[PET-MAD-S 1.6 (machine-learned potential)] Al4NP2As in Pmm2: formation energy = -0.69 eV per atom